DFT results

When C on Si's site next to a vacancy of N in β-Si3N4 (P63/m) (charge -2, C1 symmetry) is calculated with HSE06 at r²SCAN's lattice (remark: further local modes may be missing), the mean distance from C to 2 N neighbours (for the defect's C) is 1.461 Å.